Crystal; Symmetry; Case; lab value; Method; Result
PbSe; P4/m; -; "PbSe (Fm-3m): cohesive energy = 523 kJ/mol (heats of formation); PbSe (clausthalite, cubic, Fm-3m): density = 8.1 g/cm³ (single crystal)"; r2SCAN+rVV10; "volumetric mass density 7.56 g/cm3; energy relative to competing phases 90 meV atom⁻¹; cohesive energy 3.48 eV/atom"
tetragonal YbAu2Si2; I4/mmm; -; -; r2SCAN meta-GGA; "volumetric mass density 11.19 g/cm3; energy relative to competing phases -20 meV atom⁻¹; cohesive energy 4.19 eV/atom; total DOS at the Fermi energy 0.42 per eV per atom"
tetragonal MgZrN2; I4_1/amd; -; -; DFT (PBEsol); volumetric mass density 5.28 g/cm3
tetragonal LiCaYF6; I4_1/a; -; -; r2SCAN meta-GGA; "volumetric mass density 3.64 g/cm3; energy relative to competing phases 34 meV atom⁻¹; cohesive energy 5.54 eV/atom"
hexagonal BaTa2Se4; P-6m2; -; -; r2SCAN+rVV10; "volumetric mass density 7.81 g/cm3; cohesive energy 5.53 eV/atom"
triclinic AgVF7; P-1; -; -; r2SCAN+U; "volumetric mass density 3.93 g/cm3; energy relative to competing phases 3 meV atom⁻¹"
half-Heusler HfIrSb; F-43m; -; -; DFT (PBE); "volumetric mass density 12.84 g/cm3; energy relative to competing phases -214 meV atom⁻¹; cohesive energy 6.37 eV/atom"
RhSCl; P21/m; -; -; r2SCAN+rVV10; "volumetric mass density 4.88 g/cm3; cohesive energy 4.18 eV/atom"
orthorhombic K2P3; Fmmm; -; -; r2SCAN meta-GGA; "volumetric mass density 1.98 g/cm3; energy relative to competing phases -36 meV atom⁻¹; cohesive energy 2.94 eV/atom"
phenakite-type dilithium tetrafluoroberyllate; -; -; -; r2SCAN meta-GGA; "volumetric mass density 2.19 g/cm3; energy relative to competing phases -8 meV atom⁻¹; cohesive energy 4.83 eV/atom"
orthorhombic BaWO3Br2; Imm2; -; -; r2SCAN+rVV10; "volumetric mass density 6.01 g/cm3; energy relative to competing phases 186 meV atom⁻¹; cohesive energy 5.40 eV/atom"
rhombohedral Ba2YBiO6; R-3; -; -; DFT (PBE); "volumetric mass density 6.83 g/cm3; energy relative to competing phases -77 meV atom⁻¹; cohesive energy 5.34 eV/atom"
rhombohedral Cs3Cu3Sb2; R-3m; -; -; r2SCAN meta-GGA; "volumetric mass density 4.93 g/cm3; energy relative to competing phases 87 meV atom⁻¹; cohesive energy 2.64 eV/atom"
tetragonal lithium calcium germanate; I-42m; -; -; DFT (PBE); "volumetric mass density 3.50 g/cm3; energy relative to competing phases -3 meV atom⁻¹; cohesive energy 4.92 eV/atom"
hexagonal CsTlO2; P6_3/mmc; -; -; r2SCAN+rVV10; "volumetric mass density 8.54 g/cm3; energy relative to competing phases -17 meV atom⁻¹; cohesive energy 3.35 eV/atom"
orthorhombic Ba2CdP2; Cmc2_1; -; -; DFT (PBE); "volumetric mass density 4.82 g/cm3; energy relative to competing phases -56 meV atom⁻¹; cohesive energy 3.21 eV/atom"
tetragonal Zr2Ti3Si4; P4_12_12; -; -; r2SCAN meta-GGA; "volumetric mass density 4.99 g/cm3; energy relative to competing phases -79 meV atom⁻¹; cohesive energy 5.86 eV/atom; total DOS at the Fermi energy 0.58 per eV per atom"
monoclinic AgHgF8; C2/m; -; -; DFT (PBE); "volumetric mass density 4.44 g/cm3; energy relative to competing phases 31 meV atom⁻¹; cohesive energy 2.01 eV/atom; total DOS at the Fermi energy 0.66 per eV per atom"
orthorhombic LiLuO2; Pmmn; nonmagnetic calculation; -; r2SCAN meta-GGA; "volumetric mass density 7.59 g/cm3; cohesive energy 6.04 eV/atom"
orthorhombic BaCaThO4; Pmc2_1; -; -; r2SCAN meta-GGA; "volumetric mass density 6.50 g/cm3; energy relative to competing phases 97 meV atom⁻¹; cohesive energy 6.48 eV/atom"
SnS; Pmn21; -; SnS (Pnma): density = 5.08 g/cm³ (288 to 298 K), cohesive energy = 682 kJ/mol (heats of formation); r2SCAN+rVV10; "volumetric mass density 4.71 g/cm3; energy relative to competing phases 53 meV atom⁻¹; cohesive energy 3.74 eV/atom"
orthorhombic rhodium(III) oxide hydroxide; Pmn2_1; nonmagnetic calculation; -; optB86b-vdW; volumetric mass density 6.83 g/cm3
monoclinic Cs7KPdP; Pm; -; -; r2SCAN meta-GGA; "volumetric mass density 2.11 g/cm3; cohesive energy 1.47 eV/atom; total DOS at the Fermi energy 0.886 per eV per atom"
rhombohedral CsBi2F7; R-3m; -; -; r2SCAN meta-GGA; "volumetric mass density 6.14 g/cm3; energy relative to competing phases 59 meV atom⁻¹; cohesive energy 3.80 eV/atom"